DFT results

An O atom (bonded to 2 Si at 1.66 to 1.67 Å with an angle of 166°; 5.5 Å from the defect's centre; 2.8 Å into the amorphous SiO2 from the Si/SiO2 interface at the channel's lower face) at an O vacancy (charge 0; 2.6 Å into the amorphous SiO2 from the SiO2/HfO2 interface nearest the channel's lower face) in a stack of HfO₂/SiO₂/(001) Si heterostructure was studied in HSE06 (remark: one small model of the interface), where its net charge on O from ground-state IAO population analysis equals -0.89 e.